Simulation summary

HSE06@PBE gives Cd2ZnTe3 (I-4m2) a calculated electronic band gap of 1.38 eV.

DFT-PBE gives FeCl2 (#12) (remark: not the ground state) a calculated electronic band gap of 0.00 eV.

DFT (r2SCAN) gives zinc-blende BeS (uniaxial strain ∥ [001]: -2%) an orientationally averaged effective hole mass (harmonic average) of 0.458 m_e, a strain energy E_s of 2.312 meV/atom and an applied uniaxial stress (σ > 0 for tension) of -2.518 GPa.

DFT-PBE predicts that Cs2Se (#194) (under 1 GPa) (remark: doubtful) has an orientationally averaged effective hole mass (harmonic average) of 0.875 m_e.

SevenNet-0 (machine-learned potential) predicts that Ga3AlP2Sb2 (Pmm2) has a K_0 of 56 GPa.

HSE06@PBE predicts that HfZrPb2O6 (#25) (uniaxial strain ∥ [001]: +1.6%) has a calculated E_g (direct) of 3.835 eV.

In experiments on unstrained SbSBr (Pnma), the optical gap is 2.2 eV (approximate, light absorption). PBE+D3 gives SbSBr (Pnma) (-2% biaxial strain in the (010) plane) a calculated E_g (direct) of 1.744 eV.

DFT (LDA) predicts that ZrSi2Nb2N5 (#160) (remark: doubtful) has an electronic density of states near the Fermi level (within about 0.2 eV) of 0.347 states/eV per atom.